Computed values

Compound	System	Functional	Remark	Onset of the O K-edge absorption (where the cross-section reaches 0.25 Mb) [eV]	Centroid of the O K-edge absorption (over 528 to 548 eV) [eV]	Peak energy of the O K-edge absorption (1st of 3 peaks) [eV]	Peak energy of the O K-edge absorption (2nd of 3 peaks) [eV]	Peak energy of the O K-edge absorption (3rd of 3 peaks) [eV]
amorphous InGaZnO4	O atom (neighbours Zn at 1.89 Å (which has 3 O), Zn at 1.98 Å (4 O), Zn at 2.00 Å (4 O), Zn at 2.00 Å (4 O)), defect-free, quenched sample 1, 1 eV broadening, energy scale calibrated to ZnO's measured peak	LAK with a full core hole on r²SCAN geometries	such values missed their lab check; a learned potential made the glass	531.64	538.63	535.2	537.7	545.1